DFT results

formula  symmetry  case  theory  remark  result
RaPtBi  P-6m2  -  r²SCAN+rVV10  -  net magnetic moment μ 0.00 μ_B/atom
N2S4O4  P-1  spin-restricted  r²SCAN+D4  -  density 2.48 g/cm3
Ba2Sr2As2Te  R-3m  -  r²SCAN+rVV10  -  formation enthalpy -1.56 eV atom⁻¹
sulfur dibromide  Cc  -  r²SCAN+rVV10  without LO-TO splitting  highest optical phonon frequency at Γ 390 1/cm
Ba3Al2C12  P-6m2  -  r²SCAN+rVV10  -  atomic volume 15.0 A^3/atom
LiInTiO4  Imma  -  r2SCAN  -  formation enthalpy -2.51 eV atom⁻¹
Cu3Cl4  I-42m  -  r²SCAN+rVV10  -  G-modulus 10 GPa; modulus of elasticity 28 GPa
K2NaSbS3  Cc  -  r2SCAN  -  theoretical band gap 2.94 eV